Compound	System	Theory	Remark	Isotropic ²⁷Al hyperfine coupling a [MHz]	Axial ²⁷Al hyperfine coupling b (A∥ = a + 2b) [MHz]
alpha-aluminum oxide	Ga_{Al}–Ca_{Al}, charge 0, spin 1/2, about C1 symmetry, nucleus: Al with 6 O at 1.85 to 1.97 Å, 1.87 Å from the atom with the most spin	DD-PBE0 on HSE06 geometries	the isotropic part lacks core polarization	-14.9	0.83